DFT results

Task: estimate the r²SCAN+rVV10 result for Sr2NpZrS6 in No. 14.
Answer: mean Bader charge on strontium atoms 1.56 e, mean Bader charge on neptunium atoms 2.03 e, mean Bader charge on zirconium atoms 2.22 e and mean Bader charge on sulfur atoms -1.23 e

Q: What does r²SCAN+rVV10 give for RaSrSiS4 in No. 11?
A: The conduction-band effective mass is 0.96 m_0.

Task: estimate the r²SCAN+rVV10 result for PuMg2Sb2 in No. 164.
Answer: site-resolved magnetic moment (Pu) 5.44 Bohr magnetons and site-resolved magnetic moment (Sb) -0.04 Bohr magnetons

Q: What does DFT (r2SCAN) give for CaZrCo4P4 in No. 123 (remark: metallic, and in good metals electrons carry most of the heat)?
A: The bulk-to-shear modulus ratio is 1.46, the longitudinal wave speed c_L is 6.80 km s⁻¹, the transverse sound velocity is 4.07 km s⁻¹, the Debye sound velocity v_D is 4.51 km s⁻¹, the θ_D is 566 K and the κ_min is 1.5 W/(m·K).